DFT results

CrCo$_{2}$ (space group Cmcm), +1% biaxial strain in the (001) plane by DFT (r2SCAN) → distance from Cr to its farthest first-shell neighbor 2.494 Å, (001) out-of-plane strain -0.605 %
MoCr$_{2}$Ge (space group Ama2), at 3 GPa by DFT (r2SCAN) → distance from Cr to its farthest first-shell neighbor 2.908 Å, volumetric strain -1.161 %
Zr$_{2}$CrMnCo$_{2}$ (space group Cmcm), -1.5% biaxial strain in the (100) plane by DFT (PBEsol) (remark: doubtful) → distance from Cr to its farthest first-shell neighbor 2.424 Å, (100) out-of-plane strain 1.072 %
Ti2Cr2CN3 (space group Cmm2) by DFT (r2SCAN) → distance from Cr to its farthest first-shell neighbor 2.145 Å
CrCo (space group Pnma) by DFT (r2SCAN) → distance from Cr to its farthest first-shell neighbor 2.522 Å
CrRhNi$_{2}$ (space group F222), +2.4% biaxial strain in the (001) plane by DFT (r2SCAN) (remark: doubtful) → distance from Cr to its farthest first-shell neighbor 2.616 Å, (001) out-of-plane strain -2.461 %
CrFeH (space group Pmma) by DFT (r2SCAN) → distance from Cr to its farthest first-shell neighbor 1.858 Å
Mo$_{5}$Cr (space group C2/m), -0.5% uniaxial strain along [010] by DFT (r2SCAN) → distance from Cr to its farthest first-shell neighbor 2.667 Å, mean ε$_{trans}$ 0.124 %